DFT results

| Compound | Symmetry | Functional | C11 [GPa] | C12 [GPa] | C13 [GPa] | C22 [GPa] | C23 [GPa] | C33 [GPa] |
|---|---|---|---|---|---|---|---|---|
| Ta5Nb | Cmmm | r2SCAN | 275 | 160 | 162 | 283 | 150 | 283 |